Computed values

* TlLaIn$_{2}$Cl$_{6}$ (R3, #146): DFT (PBEsol) G$_{H}$ 2.86 GPa, aggregate Young's modulus Y (VRH) 8.02 GPa, c$_{11}$ 25.14 GPa, c$_{12}$ 20.84 GPa, c$_{13}$ 12.10 GPa